Calculated properties

## Hf4S4Te3Se in Cm
PBE+D3(BJ) results
average nearest-neighbor distance around Se (CN = 3): 2.681 Å
average nearest-neighbor distance around Te (CN = 3): 2.884 Å

## RuNiAl3 in I4mm
PBEsol results
density of states within about 0.2 eV of the Fermi energy: 0.312 states/eV per atom
polycrystalline shear modulus in the Voigt-Reuss-Hill approximation: 91.74 GPa
polycrystalline Young's modulus (Hill): 233.3 GPa
elastic modulus C11: 265.2 GPa
elastic modulus C12: 141.8 GPa
elastic modulus C13: 111.5 GPa